Computed values

formula  case  theory  remark  result
amorphous indium gallium zinc oxide with an atomic ratio of In:Ga:Zn = 5:1:6  In atom (neighbours O at 2.04, 2.08, 2.17, 2.17 and 2.27 Å; nearest metal Zn at 3.06 Å), defect-free, quenched sample 1  r²SCAN  not checked against measurements; a learned potential made the glass  In 1s binding energy shift in the initial-state approximation, relative to the In mean in the pristine film -0.01 eV
amorphous indium gallium zinc oxide with an atomic ratio of In:Ga:Zn = 4:2:3  In atom (bonded to 5 O; 3.60 Å from the defect) at interstitial H (charge +1; as a hydroxyl; nearest metals Zn at 2.4 Å, Zn at 2.5 Å, Zn at 2.6 Å, In at 2.8 Å and In at 3.6 Å)  r²SCAN  not checked against measurements; a learned potential made the glass; includes a lasting rearrangement of the glass; without the cell's charged background, about 0.2 eV higher per unit of positive charge; with the core hole its sign may differ  In 1s binding energy shift in the initial-state approximation, relative to the In mean in the pristine film -0.31 eV; initial-state In 1s core-level binding energy shift relative to the same atom in the defect-free structure 0.15 eV
amorphous indium gallium zinc oxide with an atomic ratio of In:Ga:Zn = 4:1:1  In atom (bonded to 6 O; 2.73 Å from the defect) at interstitial H (charge -1; as a hydroxyl; nearest metals Ga at 2.5 Å, Zn at 2.7 Å, In at 2.7 Å, Zn at 3.1 Å and In at 3.2 Å)  r²SCAN  not checked against measurements; a learned potential made the glass; it may ionize in a larger cell; metals trap two of the electrons, and in HSE06 such forms are almost never as stable as charge +1; without the cell's charged background, about 0.2 eV higher per unit of positive charge; with the core hole its sign may differ  In 1s binding energy shift in the initial-state approximation, relative to the In mean in the pristine film -0.37 eV; initial-state In 1s core-level binding energy shift relative to the same atom in the defect-free structure 0.03 eV
amorphous indium gallium zinc oxide with an atomic ratio of In:Ga:Zn = 1:2:1  In atom (bonded to 5 O; 3.88 Å from the defect) at an O vacancy holding one H (charge +1; as H on metal; the missing O was bonded to 1 In, 1 Ga and 1 Zn; nearest metals Ga at 1.7 Å, Zn at 1.9 Å, In at 2.9 Å, Zn at 3.5 Å and Ga at 3.5 Å)  r²SCAN  not checked against measurements; a learned potential made the glass; includes a lasting rearrangement of the glass; without the cell's charged background, about 0.2 eV higher per unit of positive charge; with the core hole its sign may differ  In 1s binding energy shift in the initial-state approximation, relative to the In mean in the pristine film 0.36 eV; initial-state In 1s core-level binding energy shift relative to the same atom in the defect-free structure 0.01 eV